Simulation summary

Within DFT-HSE06, aluminum-site silicon (Si_Al) in Ru3Al2B2 (Cmmm) (1 in 10) (remark: doubtful: the cell isn't fully relaxed) is found to have an energy of substitution of 0.53 eV. Within DFT-r2SCAN, aluminum-site indium (In_Al) (next to 3 Al, 1 Hf and 12 Mn) in HfMn8Al3 (P3m1) (1 in 9) (remark: doubtful: the cells may be in different spin or electronic states, so their differences needn't come from the stated change) is found to have an energy of substitution of 3.67 eV. Indium-site germanium (Ge_In) in BaCa2Mg2In2 (R-3m) (1 in 8) was studied in DFT-HSE06 (remark: doubtful: it includes the strain energy of another functional's geometry), where its energy of substitution equals -0.28 eV. Palladium-site cadmium (Cd_Pd) in Zr2PdAu3 (P4mm) (1 in 4) was studied in vdW-DF-cx (remark: doubtful: it includes the strain energy of another functional's geometry), where its energy of substitution equals 1.60 eV. Niobium-site tungsten (W_Nb) (next to 4 Mo and 4 Rh) in Nb4Mo3Rh (Pmmm) (1 in 16) was studied in r2SCAN+SOC (remark: doubtful: it includes the strain energy of another functional's geometry), where its energy of substitution equals 0.80 eV. Within r2SCAN+rVV10, Sb substituting for Te (site 2 of 4) in Hg2ZnSTe2 (Cm) (1 in 12) is found to have an energy of substitution of 0.97 eV. Within DFT-HSE06, rhodium-site cobalt (Co_Rh) in Mg2RhAl3 (R-3m) (1 in 4) is found to have an energy of substitution of 2.47 eV. Se substituting for Te in NaAu3TiTe4 (P-43m) (1 in 16) was studied in OFR2 (remark: doubtful: it includes the strain energy of another functional's geometry), where its energy of substitution equals -0.37 eV. Within PET-OMAD-S (machine-learned potential), arsenic-site bismuth (Bi_As) (site 2 of 2) in B5P2As2Sb (R3m) (1 in 6) is found to have an energy of substitution of 2.27 eV. Within DFT-r2SCAN, titanium-site cerium (Ce_Ti) in tetragonal SrTiO3 (I4/mcm) (1 in 8) is found to have an energy of substitution of 1.66 eV. Gd substituting for Y (14-fold site) in La2Y2O (P4/mmm) (1 in 12) was studied in SevenNet-l3i5 (machine-learned potential), where its energy of substitution equals 0.00 eV. Within WC, silicon-site arsenic (As_Si) (9-fold site) in Nb5Si3 (Fmmm) (1 in 12) (remark: doubtful: it includes the strain energy of another functional's geometry) is found to have an energy of substitution of 0.65 eV. Silver-site zinc (Zn_Ag) in PtAg3 (Pm-3m) (1 in 24) was studied in PET-OMat-S (machine-learned potential), where its energy of substitution equals -0.71 eV. Within SevenNet-0 (machine-learned potential), titanium-site cobalt (Co_Ti) in 1T-TiS2 (P-3m1) (1 in 9) (remark: doubtful: it includes the strain energy of another functional's geometry) is found to have an energy of substitution of 3.35 eV. Within DFT-PBEsol, indium-site mercury (Hg_In) in Mg3La3AuIn2 (P31m) (1 in 12) is found to have an energy of substitution of -0.01 eV. Within OFR2, platinum-site zinc (Zn_Pt) in Mg4IrPtAl2 (P-6m2) (1 in 4) (remark: doubtful: it includes the strain energy of another functional's geometry) is found to have an energy of substitution of 2.20 eV. Cobalt-site copper (Cu_Co) in HfCoSi (P4/nmm) (1 in 8) was studied in TM (remark: doubtful: it includes the strain energy of another functional's geometry), where its energy of substitution equals 0.96 eV. Within WC, selenium-site phosphorus (P_Se) (site 1 of 6) in CdZn5Se6 (Cm) (1 in 18) (remark: doubtful: it includes the strain energy of another functional's geometry) is found to have an energy of substitution of 2.00 eV. Within TM, magnesium-site lead (Pb_Mg) in Sr2MgAg (Fm-3m) (1 in 8) (remark: doubtful: it includes the strain energy of another functional's geometry) is found to have an energy of substitution of -1.36 eV. Within rev-vdW-DF2, yttrium-site bismuth (Bi_Y) in YB4 (P4/mbm) (1 in 8) (remark: doubtful: it includes the strain energy of another functional's geometry) is found to have an energy of substitution of 5.48 eV. K substituting for Rb in tetragonal CsRbOsO$_4$ (I$\bar{4}$) (1 in every 4 substituted) was studied in SG4, where its energy of substitution equals -0.01 eV. Within PET-OMat-S (machine-learned potential), sulfur-site selenium (Se_S) in a sheet of NbS2H (1 in 18) is found to have an energy of substitution of 0.14 eV. Within DFT-HSE06, silicon-site germanium (Ge_Si) in Mg2SnSiN4 (I-42m) (1 in 5) (remark: doubtful: it includes the strain energy of another functional's geometry) is found to have an energy of substitution of 2.39 eV. Phosphorus-site arsenic (As_P) (10-fold site) in Cs3RbCu2P2 (Pm) (1 in 8) was studied in DFT-HSE06, where its energy of substitution equals -0.19 eV.